Calculated properties

Compound & System & Theory & Remark & Mixing energy relative to isostructural TiSe$_{2}$ and ZrSe$_{2}$ sheets [meV atom⁻¹] \\
\hline
ZrTiSe$_{4}$ & two-dimensional crystal & DFT (PBEsol) & doubtful: the cell and its end members may not have kept one structure & 19.82 \\
ZrTi$_{2}$Se$_{6}$ & two-dimensional crystal & GFN1-xTB (tight binding) & doubtful: the cell and its end members may not have kept one structure & -77.26 \\
ZrTi$_{3}$Se$_{8}$ & two-dimensional crystal & DFT (PBEsol) & doubtful: the cell and its end members may not have kept one structure & 14.76 \\